First-principles data

Q: What does r2SCAN+rVV10 give for CsRb3Ag2Bi2 in Pm?
A: The mean Bader basin volume (Cs) is 41.3 Å³, the mean Bader basin volume (Rb) is 32.3 Å³, the mean Bader basin volume (Ag) is 35.3 Å³ and the mean Bader basin volume (Bi) is 53.7 Å³.

Task: estimate the r2SCAN+rVV10 result for AgYSrBr6 in P-31c.
Answer: field gradient Vzz (Ag) 0.069 ×10²¹ V/m², field gradient's asymmetry (Ag) 0.00, field gradient Vzz (Sr) 0.112 ×10²¹ V/m², field gradient's asymmetry (Sr) 0.00, quadrupole coupling size (Sr) 0.829 MHz and highest NQR line (Sr) 0.138 MHz

Q: What does r2SCAN+rVV10 give for Sn3AgSe4 in Cmmm?
A: The computed band gap is 0.00 eV.

Task: estimate the r2SCAN meta-GGA result for Y2LaCa in R3m.
Answer: nearest neighbours (La–Y) 3.65 Å and nearest neighbours (Ca–Ca) 3.72 Å

Q: What does r2SCAN meta-GGA give for AmLaN2 in R-3m?
A: The sizes of spin moments (with spin-orbit coupling, Am) is 5.30 μB, the sizes of spin moments (with spin-orbit coupling, N) is 0.22 μB and the net spin moment (with spin-orbit coupling) is 5.76 μB per formula unit.

Q: What does r2SCAN+rVV10 give for C3H7O8Yb in P-1?
A: The bulk over shear modulus is 2.38, the longitudinal sound speed is 3.79 km/s, the transverse sound speed is 1.97 km/s, the mean sound speed is 2.20 km/s, the Debye temperature is 309 K and the minimum lattice thermal conductivity is 0.96 W/(m K).

Q: What does r2SCAN+rVV10 give for C14H8F16I2N2 in P-1?
A: The electron mass (at 22° from [011]) is 2.9 m_e and the electron mass (at 7° from a) is 9.8 m_e.

Task: estimate the r2SCAN meta-GGA result for RhY2CaO6 in P21/c.
Answer: nearest neighbours (Rh–O) 1.96 Å, nearest neighbours (Ca–O) 2.24 Å and nearest neighbours (Y–O) 2.24 Å

Task: estimate the r2SCAN shifted to the HSE06 gap result for FeI3O9 in P63.
Answer: refractive index at 589 nm (across c) 2.13 and refractive index at 589 nm (along c) 1.94

Q: What does r2SCAN meta-GGA give for PdRh5Mg6 in Cmmm?
A: The interband ε2 (0.5 eV) is 40, the interband ε2 (0.75 eV) is 23, the interband ε2 (1 eV) is 15, the interband ε2 (1.25 eV) is 12, the interband ε2 (1.5 eV) is 12 and the interband ε2 (2 eV) is 14.

Q: What does r2SCAN with spin–orbit coupling give for UCsO3Br in P21/m?
A: The valence spin splitting is 0.00 meV, the valence spin splitting coefficient α is 0.00 eV Å, the conduction spin splitting is 0.00 meV and the conduction spin splitting coefficient α is 0.00 eV Å.

Q: What does HSE06 hybrid DFT give for AuZn2Na3O6 in C2/m?
A: The computed least direct gap is 3.34 eV, the computed band gap with spin-orbit coupling is 3.29 eV and the computed least direct gap with spin-orbit coupling is 3.39 eV.

Q: What does HSE06 hybrid DFT give for BiInPd2Hf2 in I-42d?
A: The computed least direct gap is 0.46 eV, the computed band gap with spin-orbit coupling is 0.45 eV and the computed least direct gap with spin-orbit coupling is 0.45 eV.

Task: estimate the r2SCAN+rVV10 result for Ca2La4As3N2 in I4/mmm.
Answer: interband ε2 (0.5 eV) 3.0, interband ε2 (0.75 eV) 0.82, interband ε2 (1 eV) 0.24, interband ε2 (1.25 eV) 0.24, interband ε2 (1.5 eV) 2.7 and interband ε2 (2 eV) 5.2

Task: estimate the r2SCAN meta-GGA result for GaZnRhSc in F-43m.
Answer: states at the Fermi level per eV per atom of its element (Sc 3d) 0.50, states at the Fermi level per eV per atom of its element (Rh 4d) 0.43, states at the Fermi level per eV per atom of its element (Zn 3d) 0.009, states at the Fermi level per eV per atom of its element (Ga 4s) 0.034 and states at the Fermi level per eV per atom of its element (Ga 4p) 0.21

Q: What does r2SCAN meta-GGA give for RuBi3O7 in C2221?
A: The electron density of states mass is 0.72 m_e, the effective density of conduction states at 300 K is 1.5e+19 per cm³, the distance to the next conduction band of its spin is 0.40 eV, the hole mass is 1.8 m_e, the hole density of states mass is 3.7 m_e and the effective density of valence states at 300 K is 1.8e+20 per cm³.

Q: What does r2SCAN+rVV10 give for Tm2BaS4 in Pnma?
A: The elastic constant (C11) is 113 GPa, the elastic constant (C12) is 38.7 GPa, the elastic constant (C13) is 44.6 GPa, the elastic constant (C22) is 132 GPa, the elastic constant (C23) is 52.4 GPa and the elastic constant (C33) is 124 GPa.

Task: estimate the r2SCAN+rVV10 result for C24H28N2O6 in P-1.
Answer: nearest neighbours (H–O) 0.99 Å, nearest neighbours (H–N) 1.01 Å, nearest neighbours (C–H) 1.08 Å, nearest neighbours (C–O) 1.25 Å and nearest neighbours (C–C) 1.38 Å

Task: estimate the r2SCAN meta-GGA result for CaMn2Al9 in P6/mmm.
Answer: volume 16.5 Å³/atom

Q: What does r2SCAN meta-GGA give for Sn2CoLa in Pnma?
A: The nearest neighbours (Co–Sn) is 2.53 Å and the nearest neighbours (La–Co) is 3.26 Å.

Task: estimate the r2SCAN meta-GGA result for Ni4Rh2Zn in C2/m.
Answer: volume 11.9 Å³/atom

Task: estimate the r2SCAN meta-GGA result for ScCuP2 in Fmm2.
Answer: quadrupole coupling size (Cu) 4.96 MHz and highest NQR line (Cu) 2.48 MHz

Q: What does r2SCAN meta-GGA give for Sn5Ni5Nb4 in I-4?
A: The bulk modulus is 138 GPa.

Task: estimate the r2SCAN meta-GGA result for Pb2YSbO6 in C2/c.
Answer: shear modulus 57.5 GPa, Young's modulus 148 GPa, Poisson ratio 0.29, density 8.28 g/cm³, hydrostatic bulk modulus 114 GPa and universal anisotropy index 0.44

Q: What does HSE06 hybrid DFT give for Ba2B12H12 in Fm-3?
A: The computed band gap is 0.00 eV.

Task: estimate the r2SCAN meta-GGA result for In5PtSc in P4/mmm.
Answer: resistivity times mean free path along worst axis 27.7 ×10⁻¹⁶ Ω m²

Task: estimate the r2SCAN meta-GGA result for Zn2AuHf in F-43m.
Answer: wavelength (dip in reflectance) 430 nm and reflectance (dip in reflectance) 42 %

Q: What does r2SCAN+U give for Na2CaMnAl2P2O10H2F4 in P-1?
A: The energy above hull is 0.0 meV/atom and the density is 3.28 g/cm³.

Q: What does r2SCAN+rVV10 shifted to the HSE06 gap give for MnHg2Te3 in P3m1?
A: The refractive index at 589 nm (across c) is 3.45 and the refractive index at 589 nm (along c) is 3.83.

Q: What does r2SCAN meta-GGA give for AgCaSr in C2/m?
A: The permittivity at 633 nm (ε1) is -9.8 and the permittivity at 633 nm (ε2) is 5.4.

Q: What does r2SCAN+rVV10 give for C14H2F10N2 in P21/c?
A: The electron mass (along a) is 1.0 m_e and the electron mass (along b) is 16 m_e.

Task: estimate the r2SCAN meta-GGA result for the 151Eu Mössbauer spectrum of Ti2Cu2Eu2Ba2O11 in P4/mmm.
Answer: mean isomer shift against EuF3 -1.6 mm/s